{"compound": "YOCl", "space_group": "R-3m", "system": "(0001) surface, ending in Cl over Y, from the bulk band edges", "method": "HSE06", "ionization potential [eV]": 8.86}
{"compound": "BaCaAs2", "space_group": "P-6m2", "system": "(10-11) surface, ending in half a plane of As over Ca, from the bulk band edges", "method": "r2SCAN+rVV10", "ionization potential [eV]": 3.77}
{"compound": "C4H6CdClN3O3S", "space_group": "P-1, #2", "system": "(10-2) facet, outermost layer H (out of O2H), subsurface 2 O (out of O2H) and C, from the bulk band edges", "method": "r2SCAN+rVV10", "ionization potential [eV]": 7.53}
{"compound": "Ba3 Mn2 O9 Pt1", "space_group": "R-3m, #166", "system": "(10-14) facet, outermost layer half a layer of Mn2O2, subsurface 2 O, from the bulk band edges", "method": "r2SCAN+U", "ionization potential [eV]": 5.77}
{"compound": "La1 Nb7 O19", "space_group": "P321, #150", "system": "(10-10) facet, outermost layer 2 O, subsurface O and 3 O, from the bulk band edges", "method": "r²SCAN", "ionization potential [eV]": 6.68}
{"compound": "TiGeO4", "space_group": "Cmmm", "system": "(010) surface, ending in O over TiGeO2, from the bulk band edges", "method": "HSE06", "ionization potential [eV]": 9.05}
{"compound": "As2 S6 Sn1 Tl2", "space_group": "P-3, #147", "system": "(10-11) facet, outermost layer S, subsurface Tl, from the bulk band edges", "method": "r2SCAN+rVV10", "ionization potential [eV]": 5.88}
{"compound": "Rh1 S1 Sb1", "space_group": "P2_13, #198", "system": "(110) facet, outermost layer S, subsurface Rh, from the bulk band edges", "method": "r²SCAN", "ionization potential [eV]": 5.33}
{"compound": "Mn1 Se4 Zn3", "space_group": "I-42m, #121", "system": "(110) facet, outermost layer Zn2Se2, subsurface ZnMnSe2, from the bulk band edges", "method": "r²SCAN", "ionization potential [eV]": 5.87}
{"compound": "Cu2 Ga1 La1 O7 Sr2", "space_group": "Ima2, #46", "system": "(310) facet, outermost layer Cu, subsurface Ga, from the bulk band edges", "method": "r²SCAN", "ionization potential [eV]": 4.07}
{"compound": "columbite-type MgV2O6", "space_group": "Pbcn", "system": "(110) surface, ending in O over O and V, from the bulk band edges", "method": "r²SCAN", "ionization potential [eV]": 8.65}
{"compound": "Al1 Ge1 P1", "space_group": "P3m1, #156", "system": "(11-20) facet, outermost layer Al1 Ge1 P1, subsurface Al1 Ge1 P1, from the bulk band edges", "method": "r²SCAN", "ionization potential [eV]": 4.99}
{"compound": "dolomite-type MnSn(BO3)2", "system": "(01-12) facet, outermost layer half a layer of B2O2, subsurface 2 O, from the bulk band edges", "method": "r2SCAN+U", "ionization potential [eV]": 7.11}
{"compound": "Ba6 S3 Se2 Te1", "space_group": "C2/m, #12", "system": "(100) facet, outermost layer Ba2TeS, subsurface BaSeS, from the bulk band edges", "method": "HSE06", "ionization potential [eV]": 4.88}
{"compound": "orthorhombic lanthanum dititanate", "space_group": "Cmc2_1, #36", "system": "(010) facet, outermost layer O, subsurface LaO, from the bulk band edges", "method": "r²SCAN", "ionization potential [eV]": 6.72}
{"compound": "Al4 Cr2 O9", "space_group": "P-3c1, #165", "system": "(10-10) facet, outermost layer O, subsurface Al2O2, from the bulk band edges", "method": "HSE06", "ionization potential [eV]": 8.20}
{"compound": "BaTaF7", "space_group": "Pa-3", "system": "(100) surface, ending in F over F, F (out of TaF), F, Ta (out of TaF) and F, from the bulk band edges", "method": "HSE06", "ionization potential [eV]": 12.19}
{"compound": "Au1 Pb4 Rb3", "space_group": "Pmmn, #59", "system": "(100) facet, outermost layer Pb, subsurface Rb3AuPb2, from the bulk band edges", "method": "HSE06", "ionization potential [eV]": 3.40}
{"compound": "scheelite-type yttrium orthovanadate", "system": "(101) facet, outermost layer Y, subsurface O, from the bulk band edges", "method": "HSE06", "ionization potential [eV]": 6.86}
{"compound": "Sr2GaNbO6", "space_group": "I4/m", "system": "(001) surface, ending in GaNbO4 over Sr2O2, from the bulk band edges", "method": "r²SCAN", "ionization potential [eV]": 6.46}
{"compound": "Ca1 Ni2 O5", "space_group": "Pmmn, #59", "system": "(011) facet, outermost layer O, subsurface O (out of NiO) and Ca, from the bulk band edges", "method": "r²SCAN", "ionization potential [eV]": 5.60}
{"compound": "ScAsS3", "space_group": "Pnma", "system": "(001) surface, ending in S over As, from the bulk band edges", "method": "r2SCAN+rVV10", "ionization potential [eV]": 6.17}
{"compound": "Ge2 Mo1 O6", "space_group": "C2/c, #15", "system": "(100) facet, outermost layer half a layer of O, subsurface Ge, half a layer of O and O, from the bulk band edges", "method": "HSE06", "ionization potential [eV]": 6.92}
{"compound": "Ba2 Mo1 O5", "space_group": "P1, #1", "system": "(011) facet, outermost layer O (out of BaO), subsurface O, MoO, Ba (out of BaO) and O, from the bulk band edges", "method": "r²SCAN", "ionization potential [eV]": 5.21}
{"compound": "barium tetratitanate", "space_group": "Pmmn, #59", "system": "(012) facet, outermost layer O, subsurface Ba (out of BaTi2O), TiO3, Ti, O, O, O, O, Ti2O (out of BaTi2O) and O, from the bulk band edges", "method": "HSE06", "ionization potential [eV]": 7.29}
{"compound": "Ba1 Cu1 O7 Te2", "space_group": "Ama2, #40", "system": "(010) facet, outermost layer Ba, subsurface 2 O, from the bulk band edges", "method": "HSE06", "ionization potential [eV]": 5.67}
{"compound": "Bi1 In1 Pd2 Ti2", "space_group": "I-42d, #122", "system": "(211) facet, outermost layer half a layer of TiIn, subsurface Pd, TiBi and Pd, from the bulk band edges", "method": "r²SCAN", "ionization potential [eV]": 4.31}
{"compound": "natrochalcite-type NaCo2Mo2O10H3", "system": "(110) facet, outermost layer Na (out of NaCoH), subsurface O, from the bulk band edges", "method": "r2SCAN+U", "ionization potential [eV]": 5.59}
{"compound": "Ba3SiO", "space_group": "Imma", "system": "(011) surface, ending in half a plane of Ba over O, from the bulk band edges", "method": "HSE06", "ionization potential [eV]": 2.05}
{"compound": "Ba2La2CoTe2O12", "space_group": "R-3", "system": "(01-12) surface, ending in LaO over O, from the bulk band edges", "method": "r2SCAN+U", "ionization potential [eV]": 5.04}
{"compound": "wurtzite copper iodide", "system": "(21-30) facet, outermost layer CuI, subsurface CuI, from the bulk band edges", "method": "HSE06", "ionization potential [eV]": 5.77, "measured": "CuI (F-43m): ionisation energy = 5.2 eV"}
{"compound": "Bi1 Te2", "space_group": "C2/m, #12", "system": "(201) facet, outermost layer Te, subsurface Te and 2 Te, from the bulk band edges", "method": "r2SCAN+rVV10", "ionization potential [eV]": 5.36}